Calculated properties

We ran PBEsol ΔSCF on r2SCAN+rVV10 geometries on an In atom (bonded to 3 C, and to N of the surface) of intact adsorbed InMe3 on bare cubic TaN(100), distorted (coverage 0.65 per nm²) (remark: not checked against measurements; the thin slab distorts; the surface is metastable, as it has a lower form; the slab is probably too thin, so it may be 0.4 eV off; at best metastable, as a reacted form is lower) and found that its work-function-corrected In 3d5/2 core-level shift relative to In bonded to 3 C in gaseous InMe3 (adsorbate-free surface Φ added) is -2.02 eV.